Simulation summary

Formula; Symmetry; Case; Theory; Remark; Result
*CH3CHI → *CH2CHI + *H over Pt(111); -; -; r2SCAN+rVV10//rev-vdW-DF2; not checked against measurements; ΔE_rxn (species adsorbed separately) -0.13 eV
wurtzite ZnO; P63mc; Mo substituting for Zn, charge state +3, 1 unpaired electron; r²SCAN; -; "Mo self-force constant along the softest principal axis 24.2 eV/Å²; middle eigenvalue of the on-site force-constant matrix of Mo 24.7 eV/Å²; on-site force constant of Mo along the stiffest direction 47.4 eV/Å²"